Calculated properties

w-AlN, defect pair of a substitutional Li impurity at the Al site and a substitutional Mg impurity at the Al site, charge -1, spin 1, about Cs symmetry, nucleus: Al with 4 N at 1.84 to 1.90 Å, 3.87 Å from the atom with the most spin, mean of 2 alike by DD-PBE0 on HSE06 geometries (remark: the isotropic part lacks core polarization) -> a<sub>iso</sub>(²⁷Al) -13.2 MHz, axial part b of the aluminum-27 hyperfine interaction (A∥ = A<sub>iso</sub> + 2b) 0.58 MHz
aminated monoclinic HfO2(001), with 3.8 bridging NH2 and 3.8 bridging OH per nm², after adding 3.8 HF per nm², one impact of a neutral 25 eV Ar atom, incident along the normal, on a line that passes 0.12 Å from F 0.3 Å above the top and 1.94 Å from Hf 0.8 Å below the top, slab at 0 K, depths below the host's highest atom, negative above it by r2SCAN molecular dynamics (remark: the total energy wasn't well conserved; one trajectory, not a mean) -> E<sub>kin</sub>,slab(t = 1.2 fs) 0.00 eV, E<sub>kin</sub>,slab(t = 7.1 fs) 0.00 eV, E<sub>kin</sub>,slab(t = 13 fs) 0.01 eV, E<sub>kin</sub>,slab(t = 19 fs) 0.65 eV, E<sub>kin</sub>,slab(t = 22.7 fs) 4.36 eV, E<sub>kin</sub>,slab(t = 29.2 fs) 12.54 eV
a-SiO<sub>2</sub> with OH coverage of 4.1 nm⁻², surface O atom (bonded to Si, and to Si of the adsorbate; 0.4 Å below the adsorbate-free surface's top heavy atom) beside the adsorbed product of the step O-H* + SiHMe(OEt)2 → O-SiHMe(OEt)* + EtOH, surface coverage 0.69 nm⁻² by r2SCAN+rVV10 (remark: one small patch, and a learned potential made the glass; the surface is metastable, as it has a lower form; the product may have lower forms) -> interatomic distance between bonded O and Si atoms 1.61 Å, bond length between surface O and adsorbate Si 1.64 Å
wurtzite GaN, Ir in an interstitial position, charge 0, spin 1/2, about Cs symmetry, nucleus: Ir with 3 N at 1.99 to 2.44 Å and 5 Ga at 2.21 to 2.58 Å, part of the defect and with the most spin by HSE06 -> local spin population from Voronoi analysis 0.515 electrons, s-projected spin magnetization within the atom's PAW sphere 0.035 electrons, p-orbital spin population in the atom's PAW sphere 0.007 electrons, atomic d spin population ρ<sub>d</sub> (PAW sphere) 0.500 electrons